r²SCAN predicts that the (10-12) surface of HoAgSn [P63mc] (ending in half a plane of Ag over Sn) has a vacuum work function of 4.09 eV.
r2SCAN+rVV10 gives cubic InSr3O(100) surface [No. 221] (top layer SrIn, then Sr2O) a vacuum work function of 2.91 eV.
r²SCAN predicts that cubic GaCuRh2(111) surface [No. 225] (top layer Ga, then Rh) has a vacuum work function of 4.65 eV.
r²SCAN predicts that the (101) surface of BaCoRhGe2 [I-4m2] (ending in Ge over Rh) has a vacuum work function of 4.22 eV.
r2SCAN+rVV10 predicts that the (100) surface of La3MgO [Pm-3m] (ending in La2O over LaMg) has a vacuum work function of 2.70 eV.
r²SCAN gives orthorhombic Cu3Pt2La(010) surface [No. 65] (top layer a half-occupied layer of LaCu, then Cu) a vacuum work function of 3.02 eV.
r²SCAN gives orthorhombic AlVZr(001) surface [No. 74] (top layer 2 V, then Zr) a vacuum work function of 3.85 eV.
r²SCAN predicts that the (111) surface of Co2ZnGe [Fm-3m] (ending in half a plane of Zn over Co) has a vacuum work function of 4.25 eV.